Calculated properties

CsZn4P3 [P4/mmm], K_{Cs}, 1/4 substitution | HSE06 | computed largest spacing between adjacent energy levels near the Fermi level: 0.915 eV | computed energy gap between occupied and unoccupied states: 0.915 eV
chalcopyrite CuGaS2, Fe_{Cu}, 1/8 substitution | HSE06 | computed largest spacing between adjacent energy levels near the Fermi level: 1.242 eV | computed energy gap between occupied and unoccupied states: 1.242 eV | cell spin magnetic moment: 3 μB | largest single-site spin moment (m_max): 2.721 μB; vs measured: undoped CuGaS2 (chalcopyrite, I-42d): band gap 2.43 eV (300 K)